{"formula": "Mg2(difluoro-1,4-benzenedicarboxylate)(1,4-benzenedicarboxylate)(1,4-diazabicyclo[2.2.2]octane)", "xc": "PBE-D3", "NF3 binding energy [kJ/mol]": 15.8, "density (calc.) [g cm⁻³]": 0.726, "diameter of the largest sphere that fits in the pores [Å]": 9.21, "maximum free sphere diameter Df [Å]": 7.4}
{"formula": "Mg2(acetylenedicarboxylate)₂(dabco)", "xc": "r²SCAN-D4", "NF3 binding energy [kJ/mol]": 20.1, "density (calc.) [g cm⁻³]": 0.768, "diameter of the largest sphere that fits in the pores [Å]": 6.83, "maximum free sphere diameter Df [Å]": 5.8}